Simulation summary

We ran ωB97X-D3(BJ) on gaseous MnMe(CO)2⁺ (sextet, cation of: dicarbonyl(methyl)manganese) and found that its min. Mn-C distance (centre to ligand) is 2.004 Å, its max. central atom-ligand distance d(Mn-C) is 2.345 Å, its minimum C-Mn-C angle is 101 degrees and its widest C–Mn–C angle is 129 degrees.
We ran ωB97X-D3(BJ) on gaseous MnMe(CO)⁺ (sextet, cation of: carbonyl(methyl)manganese) and found that its min. Mn-C distance (centre to ligand) is 1.991 Å, its max. central atom-ligand distance d(Mn-C) is 2.348 Å and its C–Mn–C valence angle is 180 degrees.